## TiCoGa4Al (P4/mmm)
DFT (r2SCAN) results
atomic volume: 15 Å3/atom

## monoclinic Si3O6S (P21, No. 4)
DFT (r2SCAN) results
theoretical density: 2.30 g/cm³
energy above the lowest-energy combination of other phases: 15 meV atom⁻¹
cohesion energy: 6.10 eV per atom

## orthorhombic ZrSn2O6 (Pbcn, No. 60)
DFT (r2SCAN) results
atomic volume: 12 Å3/atom

## orthorhombic Ti2CuZnGe2 (Pmn21, No. 31), (001)-oriented surface
DFT (r2SCAN) results
surface energy per unit area: 1.6 J m-2

## CsOCN (Ima2)
hybrid DFT (HSE06) results
calculated bandgap: 6.0 eV

## monoclinic In25Se24 (C2/m, No. 12)
r²SCAN+rVV10 results
magnetization M: 0.0 μB per atom

## monoclinic CuNb3O8 (P21/m, No. 11)
r²SCAN+U+rVV10 results
theoretical density: 4.33 g/cm³
energy above the lowest-energy combination of other phases: 89 meV atom⁻¹

## Ba23Pb(BO3)8P8 (P3m1), (01-12) surface
DFT (r2SCAN) results
surface energy per unit area: 0.7 J m-2

## tetragonal Ag3TaSe4 (I-42m, No. 121)
r²SCAN+rVV10 results
E_form: -0.4 eV per atom

## rock salt yttrium nitride (Fm-3m, No. 225)
r²SCAN+rVV10 results
K_0: 173 GPa

## hexagonal Ge2Ta4N3 (P-6m2, No. 187)
DFT (r2SCAN) results
theoretical density: 13.02 g/cm³
energy above the lowest-energy combination of other phases: 212 meV atom⁻¹
cohesion energy: 6.76 eV per atom
DOS(E_F): 0.23 per eV per atom

## rhombohedral Ca2Ru3O8 (R3m, No. 160)
DFT (r2SCAN) results
E_form: -1.8 eV per atom

## monoclinic Mg3Zn5Mo8O31(O2) (Pm, No. 6)
HSEsol results
E_form: -2.0 eV per atom

## rhombohedral Li4Sr2BiSbI2 (R3m, No. 160)
the study of doping limits (r²SCAN+rVV10, against HSE06's band edges) results
p-type Fermi level limit above E_v: 0.45 eV
n-type pinning energy below the CBM: -0.24 eV

## Ca2HfZrO6 (P21/c)
G₀W₀@r²SCAN (with r²SCAN's spin-orbit coupling added) results
calculated lowest direct G₀W₀ quasiparticle gap including SOC: 6.46 eV

## hexagonal K2Ta3Se6 (P-62m, No. 189)
DFT (r2SCAN) results
theoretical density: 6.81 g/cm³
energy above the lowest-energy combination of other phases: 22 meV atom⁻¹
cohesion energy: 4.83 eV per atom
DOS(E_F): 0.36 per eV per atom

## rhombohedral Fe8TiO14 (R3, No. 146), ion: Cu, by: interstitial, directions: 1
a search for hops corrected in HSE06 (with a learned potential, which alone relaxed some or all structures) results
remark: here with no correction for the supercell's size
HSE06 migration barrier of interstitial Cu along the lowest-energy path: 3.67 eV

## Ag2CdGeTeSe3 (Cm)
hybrid DFT (HSE06) results
calculated E_g (direct): 0.70 eV

## rhombohedral Sr3Te2Br2 (R-3m, No. 166)
r²SCAN+rVV10 results
shear modulus: 12 GPa
Young's modulus (Y): 30 GPa

## BeSiAs2 (P-4m2)
DFT (r2SCAN) results
theoretical density: 4.10 g/cm³
energy above the lowest-energy combination of other phases: 9 meV atom⁻¹
cohesion energy: 3.83 eV per atom

## SrLu3Zr8N12 (P2/m)
DFT (r2SCAN) results
atomic volume: 13 Å3/atom

## tetragonal CuCd2GaS4 (I-42m, No. 121)
DFT (r2SCAN) results
atomic volume: 22 Å3/atom

## orthorhombic lithium cuprate (Li2CuO2) (Immm, No. 71), (101)-oriented surface
r²SCAN+U+rVV10 results
surface energy per unit area: 0.8 J m-2

## trigonal Hf2Zr2Hg2C3 (P-3m1, No. 164), (0001)-oriented surface
DFT-PBEsol results
work function Φ: 4.2 eV